Computed values

NiInSn (space group F-43m) was studied in PET-OMat-S (machine-learned potential), where its bulk modulus equals 78 GPa.